Task: estimate the LAK on r2SCAN geometries result for an O atom (bonded to 3 Ga; 3.05 Å from the defect) at interstitial H (charge -1; as a hydroxyl; nearest metals Ga at 2.4 Å, Ga at 2.4 Å, Ga at 2.9 Å, Ga at 3.3 Å and Ga at 3.4 Å) in glassy Ga2O3 (remark: such values missed their lab check; a learned potential made the glass; metals trap two of the electrons; includes a lasting rearrangement of the glass).
Answer: ¹⁷O NMR quadrupolar coupling parameter C_Q 5.18 MHz

Q: What does r2SCAN+rVV10 give for the reaction CH3* + H* → CH4(g) (recombinative desorption) at two bonded surface atoms (C-CH3 and C-H) on (110) surface of diamond covered with hydrogen except at the reaction site (1.07 nm² surface cell) (remark: the saddle covers only part of the step)?
A: The d(C–H) at the TS (bond formed) is 1.51 Å, the transition-state interatomic distance of the C–C bond broken in the reaction is 3.36 Å, the R(C-H) in the transition-state geometry, bond broken is 1.26 Å and the lower bound on the imaginary vibrational wavenumber of the transition state is 1355 cm-1.

Task: estimate the HSE06 result for tantalum at the hafnium position next to strontium at the hafnium position in ferroelectric orthorhombic HfO2 (charge -2, spin 1/2, about C1 symmetry, nucleus: Hf with 7 O at 2.04 to 2.26 Å, 3.46 Å from the atom with the most spin) (remark: hardly checked against measurements for such a metal; the electron may be partly the host's own; the isotropic part lacks core polarization).
Answer: ¹⁷⁷Hf A-tensor eigenvalue of smallest magnitude 9.67 MHz, ¹⁷⁷Hf HFC principal value Aii (second largest in magnitude) 10.4 MHz and principal component of A(¹⁷⁷Hf) with the largest absolute value 11.1 MHz

Q: What does r2SCAN give for a free-standing 0.76 nm diameter [2-1-10] nanowire of Pd2Al3 (P-3m1) (12 atoms per repeat, as Al7Pd5) (remark: this method missed its lab check on elements' work functions; partly reconstructed from the ideal cut)?
A: The work function is 4.29 eV.

Task: estimate the PBEsol on r2SCAN geometries result for Bi migration by the vacancy mechanism in Mo3Al (Pm-3n) (on Mo's site, paired with a vacancy of Mo, rich limits set by the pure elements or spontaneous vacancies, ignoring other compounds) (remark: the same calculation in r2SCAN missed its lab check; an upper bound; diffusion in real samples may be far faster).
Answer: activation energy for diffusion including vacancy formation in the molybdenum-rich limit 5.44 eV and activation energy for diffusion including vacancy formation in the aluminum-rich limit 5.12 eV

Task: estimate the r2SCAN-D4/SMD//B3LYP-D4 result for the aqueous cleavage of the Ge-Si bond of GeH(SiH3)2-SiH3 (a cluster model of SiGe) by water (helped by NH3) (3 further explicit waters, etchant at 1 mol/L, direct path with no adduct) (remark: this method missed its lab check; ωB97M-V's barriers for Ge and SiGe are far above those from measured etch rates).
Answer: Δ‡G at 25 °C (greatest increase from the reactants or any preceding local minimum) 165.2 kJ/mol and log10 of the per-bond transition state theory rate in s⁻¹ at 25 °C in 1 M etchant -16.2

Q: What does r2SCAN+rVV10 give for the band of the symmetric Si-Cl stretch of Cl bonded to Si (one mode per cell) at the reacting site after the step O-H* + SiHCl3 → O-SiHCl2* + HCl on amorphous SiO2 with 4.1 OH per nm² (1.5 nm² cell) (remark: such values missed their lab check in r2SCAN+rVV10; one small patch, and a learned potential made the glass; the product may have lower forms; less sure, as it couples to atoms that were held)?
A: The harmonic frequency is 504 cm-1 and the ω_harm (D in place of H) is 496 cm-1.

Task: estimate the LAK on r2SCAN geometries result for an O atom (bonded to 2 In, 1 Ga and 1 Zn at 1.87 to 2.55 Å) in amorphous 10:1:1 indium-gallium-zinc oxide (quenched, defect-free, sample ID 7) (remark: such values missed their lab check; a learned potential made the glass).
Answer: ¹⁷O NMR quadrupolar coupling parameter C_Q -1.46 MHz

Q: What does HSE06 give for Si on Ga's site next to a vacancy of In in InGaZnO4 (P2/m) (with its cations ordered, on the In site with 6 O neighbours at a mean 2.19 Å, net spin 1 μB at charge +1 and 2 μB at charge 0, in a metastable form at charge +1 and 0) (remark: the same atoms are lower as another defect; may be a broken-symmetry spin state; one charge is never the lowest (negative U); depends on the cell's size)?
A: The mass-weighted displacement ΔQ between charge states +1 and 0 is 2.12 amu^½ Å and the maximum atomic displacement between charge states +1 and 0 is 0.12 Å.

Task: estimate the ωB97M-V//ωB97X-D3(BJ) result for the gas-phase protolysis SiI3CH3 + HI → SiI4 + CH4.
Answer: Eckart-barrier tunneling enhancement factor at the highest saddle point at 100 °C 1.2, Eckart-barrier tunneling enhancement factor at the highest saddle point at 200 °C 1.1, Eckart-barrier tunneling enhancement factor at the highest saddle point at 300 °C 1.1 and Eckart-barrier tunneling enhancement factor at the highest saddle point at 400 °C 1.1

Task: estimate the PBEsol on rescaled r2SCAN geometries result for a free-standing 0.62 nm thick (010) film of TiSi2 (Fddd) (with a the shortest axis and c the longest, 9 atomic layers, both faces Si-terminated and cut 0.72 Å above the next Ti layer, with 4.9 N atoms/nm² adsorbed in an ordered layer on the top face, 300 K, current along [10-1]) (remark: not checked against measurements; partly reconstructed from the ideal cut).
Answer: ballistic conductance per unit width for a Fermi level shift of -0.2 eV 2.26 G₀/nm, ballistic conductance per unit width for a Fermi level shift of -0.1 eV 2.00 G₀/nm, ballistic conductance per unit width for a Fermi level shift of +0.1 eV 3.19 G₀/nm and ballistic conductance per unit width for a Fermi level shift of +0.2 eV 2.83 G₀/nm

Task: estimate the binary-encounter-Bethe (BEB) theory on G0W0 levels//ωB97X-D3(BJ) result for gaseous Si(vinyl)Cl3 (name: trichloro(vinyl)silane) (remark: not checked against measurements).
Answer: ⟨σ_ion v⟩ for Maxwellian electrons at kT_e = 2 eV 2.8e-16 m³/s, ⟨σ_ion v⟩ for Maxwellian electrons at kT_e = 3 eV 2.9e-15 m³/s, ⟨σ_ion v⟩ for Maxwellian electrons at kT_e = 5 eV 2.2e-14 m³/s and ⟨σ_ion v⟩ for Maxwellian electrons at kT_e = 10 eV 1.2e-13 m³/s

Task: estimate the r2SCAN+rVV10 result for a parallel-oriented AlS-on-PtS2 heterobilayer (GaSe-type AlS), AbC-AbbA (sites labeled bottom to top, uppercase for anions and lowercase for cations, strained to the same lattice parameter) (remark: not checked against measurements).
Answer: interlayer distance between facing atomic planes 3.102 Å, electrostatic potential difference (vacuum above minus vacuum below) 227.5 mV, interlayer shear mode (SM) frequency for rigid layers 19.6 cm-1, interlayer breathing mode frequency in the rigid-layer approximation 32.5 cm-1 and electron transfer from the bottom layer to the top layer -6.28 ×10¹² cm⁻²

Q: What does LAK on r2SCAN geometries give for an O atom (bonded to 2 In and 2 Zn; 2.23 Å from the defect) at an O vacancy (charge +2; the missing O was bonded to 5 Zn; nearest metals Zn at 2.0 Å, Zn at 2.1 Å, Zn at 2.1 Å, Zn at 2.5 Å and Zn at 2.5 Å) in amorphous InZnO_x (In/Zn = 1/2) (remark: such values missed their lab check; a learned potential made the glass; includes a lasting rearrangement of the glass)?
A: The ¹⁷O NMR quadrupolar coupling parameter C_Q is 2.27 MHz.

Task: estimate the r2SCAN result for an O atom (bonded to 3 In and 1 Zn; 2.96 Å from the defect) (the higher in coupling of 2 such) at an O vacancy with one H 3.8 Å away (charge -1; as H on metal; the missing O was bonded to 1 Ga and 2 Zn; the metals nearest to the vacant site are In at 1.6 Å, In at 1.8 Å, Zn at 1.9 Å, Zn at 3.5 Å and In at 3.6 Å) in amorphous 5:1:3 indium-gallium-zinc oxide (remark: such values missed their lab check; a learned potential made the glass; it may ionize in a larger cell; metals trap two of the electrons, and in HSE06 such forms are almost never as stable as charge +1).
Answer: ¹⁷O NMR quadrupolar coupling parameter C_Q 2.65 MHz and η (EFG) 0.83

Task: estimate the optB88-vdW//rev-vdW-DF2 result for atomic C adsorbed on Ir(211) precovered with 9.1 CO per nm² (1.09 nm² cell) (remark: the same calculation in rev-vdW-DF2 missed its lab check on clean surfaces).
Answer: energy of formation from CH4(g) and H2(g) 1.87 eV and change in adsorbate binding energy from the clean surface (positive = weakened, negative = strengthened) 0.55 eV

Q: What does rev-vdW-DF2 on r2SCAN+rVV10 geometries give for one S atom on free-standing graphene with a trivacancy (at the transition state for passing through) (remark: bonds of the sheet break open; the top is a crossing of two spin states, not a saddle)?
A: The net magnetic moment is 2 μB.

Task: estimate the r2SCAN result for zinc at the gallium position next to fluorine at the nitrogen position in wurtzite GaN (P63mc) (q = +1, point group Cs).
Answer: average distance between the defect F atom and 3 neighboring Ga atoms 2.133 Å and net spin magnetic moment 0 μB

Task: estimate the r2SCAN+rVV10//rev-vdW-DF2 result for CH3 on the CH3O-modified NbSi2(10-12) slab (silicon termination, initial CH3O surface density 7.8 per nm²) (surface cell area 1.53 nm²) (remark: the same calculation in rev-vdW-DF2 missed its lab check on clean surfaces; the surface itself rearranges; the layer rearranges into a higher form than its reference, and a lower one may exist).
Answer: surface binding energy of the adsorbate, Eb (negative if bound) -1.61 eV and change in adsorbate binding energy from the clean surface (positive = weakened, negative = strengthened) 0.91 eV

Task: estimate the r2SCAN result for interstitial H in amorphous In-W oxide (In:W = 5:1) (charge +1, as a hydroxyl whose O is bonded to In at 2.17 Å, In at 2.23 Å, In at 2.26 Å, with the next O 1.75 Å from H) (remark: a learned potential made the glass; this method's wavenumbers just missed their lab check).
Answer: harmonic vibrational frequency of the O-H stretch 3461 cm-1, O-H bond length 0.977 Å and Bader charge on H 0.62 e

Task: estimate the RPBE result for Mn substituting for Cu at the Σ5 (210)[001] symmetric tilt grain boundary in fcc Cu (one Mn atom per 0.14 nm² of boundary, pulled along its normal at 0 K with the lateral lattice held, 30-site bicrystal 3.6 Å across at its narrowest with boundaries 12 Å apart, strain counted from the clean bicrystal's length, tension positive) (remark: not fully relaxed).
Answer: normal component of stress at 23.25% extension 9.8 GPa and normal component of stress at 24% extension 10.5 GPa

Task: estimate the r2SCAN on HSE06 geometries result for sulfur at the arsenic position next to gallium on the arsenic site in zinc-blende GaAs (F-43m) (charge 0, spin 1/2, about C1 symmetry, nucleus: Ga with 4 Ga at 2.37 to 2.52 Å, part of the defect and with the most spin) (remark: sensitive to the k-mesh; the isotropic part lacks core polarization; in a test radical the isotropic part was over 25% off the all-electron value).
Answer: isotropic hf interaction constant a of ⁶⁹Ga -94.2 MHz and axial hyperfine coupling constant b of ⁶⁹Ga (with A∥ = a + 2b) 76.4 MHz

Task: estimate the r2SCAN result for N on Si's site with added H near the interface of Si4O5N2 on Si(001) (2.1 Å into the Si from interface 1) (remark: one site in one model; a metastable level in HSE06; the passivant doesn't stay bonded at the defect; includes a wider rearrangement of the stack; its depth differs with its charge; the same calculation in HSE06 missed its lab check).
Answer: E(+2/+1) − EV, with EV of Si 0.00 eV

Task: estimate the PBEsol on rescaled r2SCAN geometries result for a free-standing 1.28 nm diameter [110] nanowire of Al3Hf (I4/mmm) (D022 structure, 42 atoms per repeat, as Al31Hf11, 300 K, current along the wire) (remark: not checked against measurements).
Answer: ballistic quantum conductance at ΔEF = -0.2 eV 5.64 G₀, ballistic quantum conductance at ΔEF = -0.1 eV 5.59 G₀, ballistic quantum conductance at ΔEF = +0.1 eV 6.44 G₀ and ballistic quantum conductance at ΔEF = +0.2 eV 7.35 G₀